DFT results

compound & space group & functional & result \\
\hline
NaCoCO7S & P1 & r²SCAN+U & electron density of states mass 14 m_e; effective density of conduction states at 300 K 1.3e+21 per cm³; distance to the next conduction band of its spin 0.08 eV; hole mass 13 m_e; hole density of states mass 9.8 m_e; effective density of valence states at 300 K 7.7e+20 per cm³ \\
TlIn(SeO4)2 & C2/m & r2SCAN & electron density of states mass 0.53 m_e; effective density of conduction states at 300 K 9.6e+18 per cm³; distance to the next conduction band 1.66 eV; hole mass 4.0 m_e; hole density of states mass 7.1 m_e; effective density of valence states at 300 K 4.8e+20 per cm³ \\